Simulation summary

trigonal Ca2H2O2ClBr (space group P3m1)
functional: DFT (r2SCAN)
static permittivity: 6.8

cubic SrHfF6 (space group Fm-3m), started as R-3
functional: DFT (PBEsol)
static permittivity: 5.3